Calculated properties

Task: estimate the DFT (PBEsol) result for Ag6AlNi (#123).
Answer: heat of formation 0.0 eV per atom

Q: What does optB86b-vdW give for CuInGa4Se8 (P-42m) (remark: doubtful: it includes the strain energy of another functional's geometry)?
A: The heat of formation is -0.5 eV per atom.

Task: estimate the r2SCAN-L result for YCoGeSi (Cmcm) (remark: doubtful: it includes the strain energy of another functional's geometry).
Answer: heat of formation -0.7 eV per atom

Task: estimate the DFT (PBEsol) result for HfNaNbO6Pb (#216).
Answer: heat of formation -2.5 eV per atom

Q: What does DFT (PBEsol) give for Li3AuZn (C2/c)?
A: The heat of formation is -0.3 eV per atom.

Q: What does MACE-MPA-0 (machine-learned potential) give for Ga2GeHf6 (#123)?
A: The heat of formation is 0.1 eV per atom.

Q: What does DFT (PBEsol) give for CLaSi2W2 (#123)?
A: The heat of formation is -0.5 eV per atom.

Q: What does RPA@r2SCAN give for Cu6GaZn (#187)?
A: The heat of formation is -0.1 eV per atom.

Task: estimate the MACE-MPA-0 (machine-learned potential) result for Fe2IrPd8 (#12).
Answer: heat of formation 0.0 eV per atom

Q: What does DFT (r2SCAN) give for AlScSe2Te2Zn (#5)?
A: The heat of formation is -1.0 eV per atom.

Q: What does PET-OMat-S (machine-learned potential) give for Pb3Zn2Se2Te3 (R3m)?
A: The heat of formation is -0.4 eV per atom.

Q: What does DFT (r2SCAN) give for Pb3Cd2Se5 (R-3m)?
A: The heat of formation is -0.7 eV per atom.